Simulation summary

## lanthanum bismuth oxide (La2Bi4O9) [C2], negative charge carriers (e⁻)
r²SCAN with spin–orbit coupling results
S at carrier concentration 1e+18 cm⁻³ and T = 300 K: -628 μV K⁻¹
S at carrier concentration 1e+19 cm⁻³ and T = 300 K: -430 μV K⁻¹
S at carrier concentration 1e+20 cm⁻³ and T = 300 K: -232 μV K⁻¹
S at carrier concentration 1e+21 cm⁻³ and T = 300 K: -63 μV K⁻¹

## calcium tin sulfide (CaSnS2) [P21/m], p-type conduction
HSE06 with spin–orbit coupling results
S at carrier concentration 1e+18 cm⁻³ and T = 300 K: 370 μV K⁻¹
S at carrier concentration 1e+19 cm⁻³ and T = 300 K: 174 μV K⁻¹
S at carrier concentration 1e+20 cm⁻³ and T = 300 K: 32 μV K⁻¹

## calcium zinc oxide (CaZnO2) [Pnma], negative charge carriers (e⁻)
r²SCAN with spin–orbit coupling results
S at carrier concentration 1e+18 cm⁻³ and T = 300 K: -365 μV K⁻¹
S at carrier concentration 1e+19 cm⁻³ and T = 300 K: -179 μV K⁻¹
S at carrier concentration 1e+20 cm⁻³ and T = 300 K: -52 μV K⁻¹

## rubidium gold bromide (RbAuBr3) [C2/m], p-type conduction
HSE06 with spin–orbit coupling results
S at carrier concentration 1e+18 cm⁻³ and T = 300 K: 461 μV K⁻¹
S at carrier concentration 1e+19 cm⁻³ and T = 300 K: 271 μV K⁻¹
S at carrier concentration 1e+20 cm⁻³ and T = 300 K: 124 μV K⁻¹
S at carrier concentration 1e+21 cm⁻³ and T = 300 K: 35 μV K⁻¹

## Sr3In2O6 [I4/mmm], electrons
HSE06 with spin–orbit coupling results
S at carrier concentration 1e+18 cm⁻³ and T = 300 K: -366 μV K⁻¹
S at carrier concentration 1e+19 cm⁻³ and T = 300 K: -180 μV K⁻¹
S at carrier concentration 1e+20 cm⁻³ and T = 300 K: -57 μV K⁻¹

## Ge2TeSe [Pmc21], negative charge carriers (e⁻)
HSE06 with spin–orbit coupling results
S at carrier concentration 1e+18 cm⁻³ and T = 300 K: -428 μV K⁻¹
S at carrier concentration 1e+20 cm⁻³ and T = 300 K: -80 μV K⁻¹
S at carrier concentration 1e+21 cm⁻³ and T = 300 K: -34 μV K⁻¹

## barium tin sulfide (BaSnS2) [P21/c], negative charge carriers (e⁻)
r²SCAN with spin–orbit coupling results
S at carrier concentration 1e+18 cm⁻³ and T = 300 K: -509 μV K⁻¹
S at carrier concentration 1e+19 cm⁻³ and T = 300 K: -314 μV K⁻¹
S at carrier concentration 1e+20 cm⁻³ and T = 300 K: -147 μV K⁻¹
S at carrier concentration 1e+21 cm⁻³ and T = 300 K: -46 μV K⁻¹

## Na4BeAlSi4O12Cl [I-4], negative charge carriers (e⁻)
HSE06 with spin–orbit coupling results
S at carrier concentration 1e+18 cm⁻³ and T = 300 K: -406 μV K⁻¹
S at carrier concentration 1e+19 cm⁻³ and T = 300 K: -215 μV K⁻¹
S at carrier concentration 1e+20 cm⁻³ and T = 300 K: -70 μV K⁻¹

## Ca3SiN3F [C2/c], electrons
r²SCAN with spin–orbit coupling results
S at carrier concentration 1e+18 cm⁻³ and T = 300 K: -407 μV K⁻¹
S at carrier concentration 1e+19 cm⁻³ and T = 300 K: -217 μV K⁻¹
S at carrier concentration 1e+20 cm⁻³ and T = 300 K: -69 μV K⁻¹
S at carrier concentration 1e+21 cm⁻³ and T = 300 K: -37 μV K⁻¹

## ZrSnO4 [I41/a], electrons
HSE06 with spin–orbit coupling results
S at carrier concentration 1e+18 cm⁻³ and T = 300 K: -404 μV K⁻¹
S at carrier concentration 1e+19 cm⁻³ and T = 300 K: -213 μV K⁻¹
S at carrier concentration 1e+20 cm⁻³ and T = 300 K: -70 μV K⁻¹
S at carrier concentration 1e+21 cm⁻³ and T = 300 K: -37 μV K⁻¹

## lithium niobite [R3m], p-type conduction
HSE06 with spin–orbit coupling results
S at carrier concentration 1e+18 cm⁻³ and T = 300 K: 450 μV K⁻¹
S at carrier concentration 1e+19 cm⁻³ and T = 300 K: 256 μV K⁻¹
S at carrier concentration 1e+20 cm⁻³ and T = 300 K: 95 μV K⁻¹
S at carrier concentration 1e+21 cm⁻³ and T = 300 K: 26 μV K⁻¹

## CuGeIrS4 [Imma], negative charge carriers (e⁻)
HSE06 with spin–orbit coupling results
S at carrier concentration 1e+18 cm⁻³ and T = 300 K: -402 μV K⁻¹
S at carrier concentration 1e+19 cm⁻³ and T = 300 K: -213 μV K⁻¹
S at carrier concentration 1e+20 cm⁻³ and T = 300 K: -77 μV K⁻¹
S at carrier concentration 1e+21 cm⁻³ and T = 300 K: -27 μV K⁻¹

## strontium phosphide (Sr5P4) [Cmce], p-type conduction
HSE06 with spin–orbit coupling results
S at carrier concentration 1e+18 cm⁻³ and T = 300 K: 540 μV K⁻¹
S at carrier concentration 1e+19 cm⁻³ and T = 300 K: 342 μV K⁻¹
S at carrier concentration 1e+20 cm⁻³ and T = 300 K: 150 μV K⁻¹
S at carrier concentration 1e+21 cm⁻³ and T = 300 K: 18 μV K⁻¹

## Pb8Zn(BO3)6 [R-3], negative charge carriers (e⁻)
HSE06 with spin–orbit coupling results
S at carrier concentration 1e+18 cm⁻³ and T = 300 K: -674 μV K⁻¹
S at carrier concentration 1e+19 cm⁻³ and T = 300 K: -475 μV K⁻¹
S at carrier concentration 1e+20 cm⁻³ and T = 300 K: -278 μV K⁻¹
S at carrier concentration 1e+21 cm⁻³ and T = 300 K: -88 μV K⁻¹

## Sr3Ti2O5F4 [I4/mmm], p-type conduction
r²SCAN with spin–orbit coupling results
S at carrier concentration 1e+18 cm⁻³ and T = 300 K: 596 μV K⁻¹
S at carrier concentration 1e+19 cm⁻³ and T = 300 K: 399 μV K⁻¹
S at carrier concentration 1e+20 cm⁻³ and T = 300 K: 208 μV K⁻¹
S at carrier concentration 1e+21 cm⁻³ and T = 300 K: 53 μV K⁻¹

## magnesium zinc tungsten nitride (Mg2ZnWN4) [I-42m], p-type conduction
HSE06 with spin–orbit coupling results
S at carrier concentration 1e+18 cm⁻³ and T = 300 K: 677 μV K⁻¹
S at carrier concentration 1e+19 cm⁻³ and T = 300 K: 479 μV K⁻¹
S at carrier concentration 1e+20 cm⁻³ and T = 300 K: 289 μV K⁻¹
S at carrier concentration 1e+21 cm⁻³ and T = 300 K: 122 μV K⁻¹